## tetragonal BaRh<sub>2</sub>Zn<sub>2</sub>(100) slab (I4/mmm, tetragonal), 4.5 Å film
hybrid DFT (HSE06) results
remark: doubtful: it includes the strain energy of another functional's geometry
surface energy σ: 0.91 J m-2